First-principles data

TlCaB5O10 [P21/c], (11-1) surface
functional: DFT (r2SCAN)
IP: 6.17 eV

Fe5Li3Na2O10 [No. 59], (100) face
functional: r2SCAN+U+rVV10
IP: 4.07 eV

Ca2TeSe [No. 166], (10-14) face
functional: r2SCAN+rVV10
IP: 4.70 eV

GaSi3C3N [No. 6], (010) face
functional: DFT (r2SCAN)
IP: 5.02 eV

CuGa2O6As [No. 15], (021) face
functional: DFT (r2SCAN)
IP: 6.18 eV

PdBa2H4 [No. 62], (101) face
functional: r2SCAN+rVV10
IP: 2.95 eV

PaOI3 [No. 12], (20-1) face
functional: r2SCAN+rVV10
IP: 6.35 eV

ferroelastic K3NaSe2O8, (310) face
functional: DFT (r2SCAN)
IP: 6.84 eV

Gd3SiON3H2 [No. 36], (110) face
functional: DFT (r2SCAN)
IP: 4.08 eV

Cd2PbO4 [No. 55], (111) face
functional: DFT (r2SCAN)
IP: 6.19 eV

RuCd2Cl6 [No. 148], (0001) face
functional: r2SCAN+rVV10
IP: 5.75 eV

Rb2SiO3 [No. 64], (010) face
functional: DFT (r2SCAN)
IP: 3.47 eV

HfCa6O8 [No. 69], (102) face
functional: DFT (r2SCAN)
IP: 4.47 eV

TiB4O2N4 [No. 2], (001) face
functional: DFT (r2SCAN)
IP: 6.07 eV

CdSb2O6 [P321], (30-32) surface
functional: DFT (r2SCAN)
IP: 6.89 eV

CuAlTe2 [I-42d], (110) surface
functional: DFT (r2SCAN)
IP: 5.16 eV

HfGa5ZnN7 [No. 8], (010) face
functional: DFT (r2SCAN)
IP: 4.34 eV

LiInSe2 [P-4m2], (001) surface
functional: r2SCAN+rVV10
IP: 4.95 eV

Sr2BeO3 [Cmce], (010) surface
functional: r2SCAN+rVV10
IP: 3.17 eV

NaPbIrI6 [P312], (0001) surface
functional: DFT (r2SCAN)
IP: 5.87 eV

Ta2BaO6 [No. 123], (100) face
functional: DFT (r2SCAN)
IP: 5.64 eV

NaB3N [No. 164], (0001) face
functional: DFT (r2SCAN)
IP: 1.15 eV

CdHgO2 [No. 166], (01-12) face
functional: DFT (r2SCAN)
IP: 5.34 eV

BeCu2SiS4 [No. 121], (102) face
functional: DFT (r2SCAN)
IP: 5.46 eV